DFT results

At the optB88-vdW//rev-vdW-DF2 level, CHCHCHCHC* → CHCCHCHC* + H* on Ru(10-11) (remark: the same calculation in rev-vdW-DF2 missed its lab check; the saddle is mainly another motion than the bond's breaking) shows an E_a from the adsorbed reactant of 0.80 eV.
According to transition-state theory on optB88-vdW//r2SCAN+rVV10, the reaction Hf(NMe2)4 → C8H23HfN4* + H* (by C-H scission; Hf(NMe2)4 = tetrakis(dimethylamido)hafnium) at a full inhibitor layer of 1,2,4-triazole (bound by triazole → C2H2N3* + ½ H2; 5.4 per nm²), less one molecule per cell, on clean (111) facet of Cu (lateral cell area 1.48 nm², under 10 Pa of gas) (remark: not checked against measurements; the inhibitors move aside, over an unknown barrier; with estimated vibrations) has an Arrhenius activation energy at 250 °C, relative to the adsorbed state of 0.56 eV, a lg(k/s⁻¹) for the reaction starting from the adsorbed state, 250 °C of 7.7, a log10(k_rev/s⁻¹) at 250 °C of 3.7 and a log10 of the reactive sticking coefficient at 250 °C of -0.2.
At the HSE06 on r2SCAN geometries level, an H atom (of a hydroxyl; nearest O at 0.975 and 2.36 Å; its O has Zn at 2.20 Å (which has 4 O), In at 2.21 Å (5 O), In at 2.26 Å (5 O)) at interstitial H (charge +1; as a hydroxyl; nearest metals Zn at 2.6 Å, In at 2.6 Å, In at 2.7 Å, Zn at 2.9 Å and Zn at 3.1 Å) in InGaZnO4 in a low-density amorphous state at 5.24 g/cm³ (remark: such values missed their lab check, which had only other elements; a learned potential made the glass) shows a NQCC C_Q for ²H of 0.275 MHz and an electric-field-gradient (EFG) asymmetry η of 0.04.
According to r2SCAN+rVV10, polar orthorhombic (Pca2_1) ZrO2, V on 12.5% of cation sites, compensating cation vacancies on 3.12% of cation sites (zero stress, single Zr27V4O64 SQS, homogeneous polarization switching via the tetragonal phase) (remark: the tetragonal structure is distorted) has a mean anion shift relative to the cation sublattice of 0.427 Å and a path-averaged dynamical charge of the anion of -1.90 e.
According to HSE06 (relaxed in HSE06), one added water molecule (whole or as two hydroxyls) in amorphous In-Zn oxide (In:Zn = 2:1) (at a site beside a void where it rests at charge 0 as two hydroxyls, with O bonded to Zn at 1.94 Å, In at 2.18 Å, Zn at 2.23 Å, and O bonded to Zn at 2.20 Å, In at 2.20 Å, In at 2.21 Å) (remark: a learned potential made the glass; not checked against measurements, and a related check on crystals missed; one site in one model) has an E(2 OH) − E(intact molecule) of -0.44 eV.
According to RPBE on rescaled r2SCAN geometries, a free-standing 0.49 nm diameter [110] nanowire of IrAl [Pm-3m] (6 atoms per repeat, as Al3Ir3, 300 K, current along the wire) (remark: not checked against measurements; functionals differ widely on its moments; its moments gain little, and may vanish with more k-points; gapped, so only thermal carriers conduct and the value is very unsure) has a ballistic Landauer conductance of 1.69 G₀, a ballistic electrical conductance divided by cross-section area of 0.671 ×10¹⁵ S/m², a ballistic conductance per area normalized to the bulk value of 2.09 and an electrical conductivity normalized to the bulk value for the same constant relaxation time of 0.983.
At the ωB97M-V//r2SCAN+rVV10 level, bis(cyclopentadienyl)ruthenium adsorbed on a full inhibitor layer of (dimethylamino)trimethylsilane (bound by SiMe3(NMe2) + H* → SiC3H9* + C2H7N; 2.8 per nm²), less one molecule per cell, on amorphous SiO2 with 4.1 OH/nm² (supercell area of 1.45 nm²) (remark: not checked against measurements; one patch of a glass that a learned potential made; the slab has a lower form) shows a molecular adsorption energy (negative if bound) of -0.77 eV.
According to PBE0-D3(BJ)//ωB97X-D3(BJ), gas-phase OH⁺ formation via e⁻ + CrO2(OH) → CrO2 + OH⁺ + 2e⁻ (remark: not checked against measurements; the double hybrid and the other functionals disagree) has a 0 K thermochemical limit for the reaction of 16.78 eV.